DFT results

Crystal  Method  Si-H bond length in the transition state (breaking bond) [Å]  Transition-state imaginary-mode wavenumber with immobile slab atoms, sign dropped [1/cm]  q<sub>Bader</sub>(ads) at the TS [e]  ΔE<sub>ZPE</sub>‡ for the forward reaction [eV]
the reaction SiHCl3* → SiCl3* + H* on Ni/Si-terminated NiSi(111)  rev-vdW-DF2  1.57  92  -0.09  -0.03